{"compound": "hydroxylated α-cristobalite SiO2(101) (single silanols, 4.9 OH/nm²)", "system": "band of the O-H stretch of weakly hydrogen-bonded OH bonded to Si (the lower in wavenumber of 2 such; one mode per cell) at the reacting site before the step O-H* + Hf(MeCp)2Me(OMe) → O-Hf(MeCp)2(OMe)* + CH4, A_cell = 1.6 nm²", "method": "GGA-PBEsol", "remark": "not checked against measurements", "I_IR per cell (E ⊥ surface) [km/mol]": 15}
{"compound": "Si(110) slab with H atoms on the remaining surface sites", "system": "band of the Si-H stretch of SiH bonded to three Si (one mode per cell) at the reacting site after the step Si2H6(g) → SiH3* + SiH3* (at two bonded surface atoms (bare Si and bare Ge)), A_cell = 1.3 nm²", "method": "GGA-PBEsol", "remark": "not checked against measurements; the product may have lower forms", "I_IR per cell (E ⊥ surface) [km/mol]": 5.4}